Simulation summary

HSE06-D3(BJ)//r²SCAN+rVV10 gives the reaction Al(acnac)* + 2 F* → Al vacancy + AlF2(acnac)(g) (acnac = 4-iminopent-2-en-2-olate) at a top Al atom (originally bonded to 6 F) on α-AlF3(01-12) at its sixfold site (1.92 nm² cell) (remark: not checked against measurements) an energy required for desorption of the etch product of 5.18 eV.
HSE06-D3(BJ)//r²SCAN+rVV10 predicts that the reaction Hf(acnac)2* + 2 Cl* → Hf vacancy + HfCl2(acnac)2(g) (acnac = 4-iminopent-2-en-2-olate) at a top Hf atom (originally bonded to 4 O and 3 Cl) on Cl-terminated m-HfO2(-111) (9.2 Cl nm⁻²) (1.31 nm² cell) (remark: not checked against measurements; includes the strain of a crowded layer; may include a rearrangement of the surface) has an energy required for desorption of the etch product of 2.68 eV.
rev-vdW-DF2//r²SCAN+rVV10 gives the reaction Hf(hfac)* + 3 F* → Hf vacancy + HfF3(hfac)(g) at a top Hf atom (originally bonded to 6 F; already out on the surface, 6.3 Å from its lattice site) on fluorinated monoclinic HfO2(-111), with 18.3 F per nm² (in a rebuilt form of the surface, 1.31 nm² cell) (remark: not checked against measurements; the surface has many rebuilt forms, and lower ones may exist; the surface is metastable, as it has a lower form) an energy required for desorption of the etch product of 2.07 eV.